Compound & Case & Functional & Remark & Energy relative to the polar orthorhombic Pca2_1 film [meV per formula unit] \\
\hline
O-deficient, Gd-doped monoclinic HfO2 (P21/c), 6.25% of cation sites holding Gd and 1.56% of O sites empty for charge neutrality & clamped to the polar phase's (111) plane at +3% biaxial strain, in its own lowest orientation, one quasi-random Hf30Gd2O63 cell & r²SCAN & not checked against measurements & -41.2 \\
P42/nmc-phase HfO2 whose cation sites are 12.5% Al and whose O sites are 3.12% vacant, the vacancies compensating the dopant & clamped to the polar phase's (001) plane at -2% biaxial strain, in its own lowest orientation, one quasi-random Hf28Al4O62 cell & DFT-LDA & the same calculation in r2SCAN+rVV10 missed its lab check; a more distorted form of the stress-free polar phase is lower; the tetragonal cell is distorted, and is tetragonal only on average & -61.7 \\
antipolar orthorhombic (Pbca) ZrO2 with Ce on 6.25% of the cation sites & clamped to the polar phase's (001) plane at +2% biaxial strain, in its own lowest orientation, one quasi-random Zr30Ce2O64 cell & r²SCAN & not checked against measurements & -7.3 \\
P42/nmc-phase Hf0.5Zr0.5O2 whose cation sites are 3.12% Ba and whose O sites are 1.56% vacant, the vacancies compensating the dopant & clamped to the polar phase's (001) plane at -3% biaxial strain, in its own lowest orientation, one quasi-random Zr16Hf15BaO63 cell & r²SCAN & the same calculation in r2SCAN+rVV10 missed its lab check; the tetragonal cell is distorted, and is tetragonal only on average & 18.5 \\
P42/nmc-phase ZrO2 whose cation sites are 12.5% Ga and whose O sites are 3.12% vacant, the vacancies compensating the dopant & clamped to the polar phase's (001) plane at 0% biaxial strain, in its own lowest orientation, one quasi-random Zr28Ga4O62 cell & HSE06 on r2SCAN+rVV10 geometries & the same calculation in r2SCAN+rVV10 missed its lab check; the polar phase is strongly distorted; the tetragonal cell is distorted, and is tetragonal only on average & -15.4 \\
Sr-substituted Pbca ZrO2 (antipolar orthorhombic), Sr/(all cations) = 6.25%, compensating O vacancy site fraction = 3.12% & clamped to the polar phase's (111) plane at 0% biaxial strain, in its own lowest orientation, one quasi-random Zr30Sr2O62 cell & r2SCAN+rVV10 & not checked against measurements & -20.9 \\
tetragonal (P42/nmc) HfO2 with Sc on 12.5% of the cation sites and compensating vacancies on 3.12% of the O sites & clamped to the polar phase's (001) plane at -2% biaxial strain, in its own lowest orientation, one quasi-random Hf28Sc4O62 cell & GGA-PBEsol & the same calculation in r2SCAN+rVV10 missed its lab check & -1.4 \\
vacancy-compensated Sr-doped Pca2₁ Hf0.5Zr0.5O2, Sr on 6.25% of cation sites and vacancies on 3.12% of O sites & clamped to the polar phase's (111) plane at 0% biaxial strain, in its own lowest orientation, one quasi-random Hf15Zr15Sr2O62 cell & DFT-LDA & not checked against measurements & 0.0 \\
polar orthorhombic (Pca21) Hf0.5Zr0.5O2 with Gd on 12.5% of the cation sites and compensating vacancies on 3.12% of the O sites & clamped to the polar phase's (111) plane at +2% biaxial strain, in its own lowest orientation, one quasi-random Hf14Zr14Gd4O62 cell & HSE06 on r2SCAN+rVV10 geometries & not checked against measurements; the polar phase is strongly distorted; the best-oriented polar phase is strongly distorted & 0.0 \\
P42/nmc-phase HfO2 whose cation sites are 6.25% Sc and whose O sites are 1.56% vacant, the vacancies compensating the dopant & clamped to the polar phase's (001) plane at -1% biaxial strain, in its own lowest orientation, one quasi-random Hf30Sc2O63 cell & r²SCAN & the same calculation in r2SCAN+rVV10 missed its lab check & 62.3 \\
vacancy-compensated Ca-doped Pca2₁ Hf0.5Zr0.5O2, Ca on 6.25% of cation sites and vacancies on 3.12% of O sites & clamped to the polar phase's (111) plane at -2% biaxial strain, in its own lowest orientation, one quasi-random Hf15Zr15Ca2O62 cell & DFT-LDA & not checked against measurements & 0.0 \\
Lu-substituted Pbca Hf0.5Zr0.5O2 (antipolar orthorhombic), Lu/(all cations) = 6.25%, compensating O vacancy site fraction = 1.56% & clamped to the polar phase's (111) plane at 0% biaxial strain, in its own lowest orientation, one quasi-random Hf15Zr15Lu2O63 cell & GGA-PBEsol & not checked against measurements & -10.8 \\
Mg-substituted Pbca Hf0.5Zr0.5O2 (antipolar orthorhombic), Mg/(all cations) = 6.25%, compensating O vacancy site fraction = 3.12% & clamped to the polar phase's (111) plane at 0% biaxial strain, in its own lowest orientation, one quasi-random Hf15Zr15Mg2O62 cell & HSE06 on r2SCAN+rVV10 geometries & not checked against measurements & -6.8 \\
monoclinic (P21/c) ZrO2 with Ba on 6.25% of the cation sites and compensating vacancies on 3.12% of the O sites & clamped to the polar phase's (001) plane at 0% biaxial strain, in its own lowest orientation, one quasi-random Zr30Ba2O62 cell & GGA-PBEsol & not checked against measurements & -22.5 \\
ZrO2 in the centrosymmetric, antipolar orthorhombic Pbca structure & clamped to the polar phase's (101) plane at -1% biaxial strain, in its own lowest orientation & r2SCAN+rVV10 & not checked against measurements & -18.0 \\
Er-substituted Pbca Hf0.5Zr0.5O2 (antipolar orthorhombic), Er/(all cations) = 6.25%, compensating O vacancy site fraction = 1.56% & clamped to the polar phase's (111) plane at -2% biaxial strain, in its own lowest orientation, one quasi-random Hf15Zr15Er2O63 cell & GGA-PBEsol & not checked against measurements & -10.9 \\
Ti-doped antipolar orthorhombic Pbca HfO2 with 12.5% of the cation sites occupied by Ti & clamped to the polar phase's (001) plane at -2% biaxial strain, in its own lowest orientation, one quasi-random Hf28Ti4O64 cell & GGA-PBEsol & not checked against measurements & -36.9 \\
polar orthorhombic (Pca21) Hf0.5Zr0.5O2 with Be on 3.12% of the cation sites and compensating vacancies on 1.56% of the O sites & clamped to the polar phase's (111) plane at 0% biaxial strain, in its own lowest orientation, one quasi-random Zr16Hf15BeO63 cell & r2SCAN+rVV10 & not checked against measurements & 0.0 \\
vacancy-compensated Ga-doped Pca2₁ ZrO2, Ga on 6.25% of cation sites and vacancies on 1.56% of O sites & clamped to the polar phase's (001) plane at +3% biaxial strain, in its own lowest orientation, one quasi-random Zr30Ga2O63 cell & r2SCAN+rVV10 & not checked against measurements; the polar phase is strongly distorted & -18.5 \\
P42/nmc-phase ZrO2 whose cation sites are 6.25% Lu and whose O sites are 1.56% vacant, the vacancies compensating the dopant & clamped to the polar phase's (111) plane at +2% biaxial strain, in its own lowest orientation, one quasi-random Zr30Lu2O63 cell & HSE06 on r2SCAN+rVV10 geometries & the same calculation in r2SCAN+rVV10 missed its lab check & 1.9 \\
P42/nmc-phase HfO2 whose cation sites are 6.25% Ca and whose O sites are 3.12% vacant, the vacancies compensating the dopant & clamped to the polar phase's (001) plane at -2% biaxial strain, in its own lowest orientation, one quasi-random Hf30Ca2O62 cell & r²SCAN & the same calculation in r2SCAN+rVV10 missed its lab check; the tetragonal cell is distorted, and is tetragonal only on average & -4.0 \\
centrosymmetric orthorhombic (Pbcn) HfO2 with Y dopants on 6.25% of the metal sites and dopant-compensating vacancies on 1.56% of the O sites & clamped to the polar phase's (001) plane at -2% biaxial strain, in its own lowest orientation, one quasi-random Hf30Y2O63 cell & GGA-PBEsol & not checked against measurements & 53.3 \\
antipolar orthorhombic (Pbca) HfO2 with Ce on 6.25% of the cation sites & clamped to the polar phase's (001) plane at +3% biaxial strain, in its own lowest orientation, one quasi-random Hf30Ce2O64 cell & HSE06 on r2SCAN+rVV10 geometries & not checked against measurements & -8.3 \\
vacancy-compensated In-doped Pca2₁ ZrO2, In on 6.25% of cation sites and vacancies on 1.56% of O sites & clamped to the polar phase's (001) plane at +2% biaxial strain, in its own lowest orientation, one quasi-random Zr30In2O63 cell & DFT-LDA & not checked against measurements & -11.7 \\